First-principles data

| crystal | space group | theory | result |
|---|---|---|---|
| Bi2HfRh2Ti | Pm | r2SCAN | electron mass (at 2° from a) 2.9 m_e; electron mass (across that direction) 2.4 m_e |
| V3O7 | C2/c | r2SCAN+U | electron mass (along b) 0.61 m_e; electron mass (at 21° from the normal to the ab plane) 3.7 m_e; electron mass (at 21° from a) 7.1 m_e |
| BaSnO2 | P21/c | r2SCAN | electron mass (along b) 0.48 m_e; electron mass (at 6° from the normal to the ab plane) 0.59 m_e; electron mass (at 6° from a) 2.0 m_e |
| Cs2InSn2Br7 | I4/mmm | r2SCAN+rVV10 | electron mass (in the ab plane) 0.18 m_e; electron mass (along c) 10 m_e |